crystal & symmetry & theory & distance to the next valence band [eV] \\
\hline
Na1 S1 Sb1 Te1 & R3m & r²SCAN+rVV10 & 0.60 \\
K1 Mg2 Na1 Sb2 & P4mm & r²SCAN+rVV10 & 0.00 \\
TaMnIrAl & F-43m & r2SCAN meta-GGA & 0.00 \\
K5 O5 Sb1 & C2 & r2SCAN meta-GGA & 0.42 \\
Cd1 Hg2 Mg1 Te4 & I$\bar{4}$2m & r²SCAN+rVV10 & 0.00 \\
C12H7Cl2NO6 & Pc & r²SCAN+rVV10 & 0.07 \\
BaLaMgNbO6 & F-43m & r2SCAN meta-GGA & 0.00 \\
Bi1 Hf2 Ir2 Sb1 & Pm & r2SCAN meta-GGA & 0.00 \\
Na2ZrBr6 & P-31m & r²SCAN+rVV10 & 0.20 \\
As2 Mg1 O6 & P6$_{3}$/mcm & r2SCAN meta-GGA & 0.06 \\
Ag3 Cl4 Cs1 & Cmmm & r²SCAN+rVV10 & 0.62 \\
Br1 Cl1 I2 & Cmc2$_{1}$ & r²SCAN+rVV10 & 0.00 \\